Calculated properties

According to PBEsol, the band of the rock of CH3 bonded to Si (mixed with the Si-C stretch of CH3 bonded to Si; the 3rd highest in wavenumber of 3 such; one mode per cell) at the reacting site before the step O-H* + HfCl4 → O-HfCl3* + HCl on (101) face of α-cristobalite SiO2 bearing 2.4 –OSi(CH3)3 and 2.4 –OH groups per square nanometer (supercell cross-section 1.6 nm²) (remark: not checked against measurements; one of several forms of this termination) has an IR intensity per cell with the field normal to the surface of 0.8 km/mol. According to r2SCAN+rVV10, the band of the antisymmetric Si-N stretch of NH bonded to two Si (2 modes per cell) at the reacting site after the step N-H* + HfI4 → N-HfI3* + HI on (0001) face of beta-Si3N4 carrying 6.0 NH2 sites and 6.0 NH sites per nm² (supercell cross-section 1.5 nm²) (remark: not checked against measurements; the product may have lower forms) has an IR intensity per cell with the field normal to the surface of 21 km/mol.